First-principles data

the gas-phase pre-insertion complex of ScCl$_3$ and SiF$_2$ leading to Sc(SiClF$_2$)Cl$_2$ (2S+1 = 1) was studied in ωB97X-D3(BJ), where its entropy at 298 K and 1 bar relative to the separated reactants equals -153.0 J/(mol K), its Sc-F distance (additional bond between the two reactants) equals 2.05 Å, its Sc-F Mayer bond order (additional bond between the two reactants) equals 0.36 and its total Hirshfeld charge on the first reactant's atoms equals -0.02 e. Within ωB97X-D3(BJ), the complex formed between ZrCl$_4$ and SiH$_3$ prior to the gas-phase abstraction yielding ZrCl$_3$ and SiH$_3$Cl (multiplicity = 2) is found to have an entropy at 298 K and 1 bar relative to the separated reactants of -133.3 J/(mol K), a Zr-Si distance (additional bond between the two reactants) of 3.01 Å, a Zr-Si Mayer bond order (additional bond between the two reactants) of 0.34, a total Hirshfeld charge on the first reactant's atoms of -0.09 e and a net spin population on the first reactant's atoms of 0.37. Within ωB97X-D3(BJ), the product complex of the gas-phase silylation Co(tmeda)Cl2 + SiH4 → Co(tmeda)(SiH3)Cl + HCl (quartet; tmeda: tetramethylethylenediamine) is found to have an entropy at 298 K and 1 bar relative to the separated reactants of -119.9 J/(mol K), a total Hirshfeld charge on the first reactant's atoms of 0.19 e and a net spin population on the first reactant's atoms of 2.88. the gas-phase complex formed between TiBr4 and (CH3)2NNH2 before protolysis releases HBr and leaves Ti(CH3N(CH3)NH)Br3 (singlet) was studied in ωB97X-D3(BJ), where its entropy at 298 K and 1 bar relative to the separated reactants equals -177.5 J/(mol K) and its total Hirshfeld charge on the first reactant's atoms equals -0.42 e. the product-side complex along the gas-phase abstraction path from WCl$_5$ + SiH$_3$ to WCl$_4$ + SiH$_3$Cl (triplet state) was studied in ωB97X-D3(BJ), where its entropy at 298 K and 1 bar relative to the separated reactants equals -132.5 J/(mol K), its total Hirshfeld charge on the first reactant's atoms equals -0.18 e and its net spin population on the first reactant's atoms equals 1.99. the reactant complex of the gas-phase reaction HfCpCl3 + C6H5OH → Hf(OC6H5)Cl3 + CpH (singlet; second reactant: a molecular model of a phenolic hydroxyl; surface modeled: an oxidised carbon mask, or a resist) was studied in ωB97X-D3(BJ), where its entropy at 298 K and 1 bar relative to the separated reactants equals -190.6 J/(mol K) and its total Hirshfeld charge on the first reactant's atoms equals -0.17 e.